Compound  Case  Method  Mean distance from B to 4 As neighbours (for the defect's B, 64-site cell, one k-point) [Å]  Net spin moment [μB]
GaAs  B$_\text{Ga}$–As$_\text{Ga}$ complex, Cs geometry, charge q = +2  DFT (r2SCAN)  2.176  0